DFT results

At the PBE+U level, Na2MgCoF6 (P4/mmm) shows a magnetic moment per atom of 0.00 μB per atom.

According to DFT (PBE), half-Heusler TaFeSb (#216) (-1.5% uniaxial strain parallel to [110]) has an atomic volume of 17.5 A^3/atom.

According to PET-OMat-S (machine-learned potential), IrO2 (P42/mnm) (-1.5% biaxial strain in the (001) plane) has a strain-induced change in total energy of 6.524 meV per atom and a mean in-plane stress σ∥ (positive = tensile) of -6.587 GPa.

According to PBE+D3(BJ), BaB6 (#221) (-3.6% (110) biaxial strain, out-of-plane dimension fixed) has a strain-induced change in total energy of 37.35 meV per atom and a mean in-plane stress σ∥ (positive = tensile) of -16.41 GPa.

At the SevenNet-l3i5 (machine-learned potential) level, HfVNiSi2 (I-4m2) shows an incompressibility of 168 GPa.

At the DFT (PBE) level, ZrCS (#12) (+1% equibiaxial strain in (001)) shows an average DOS within approximately ±0.2 eV of the Fermi level of 0.230 states/eV per atom, a strain-induced change in total energy of 1.450 meV per atom and a mean in-plane stress σ∥ (positive = tensile) of 1.880 GPa.

At the r2SCAN meta-GGA level, InGa3Al2N6 (#6) (+2% uniaxial strain parallel to [010]) shows a strain-induced change in total energy of 3.772 meV per atom and a σ_uniaxial (tensile > 0) of 5.251 GPa.

At the r2SCAN meta-GGA level, KLi2AuO2 (#44) shows a theoretical energy gap of 0.89 eV.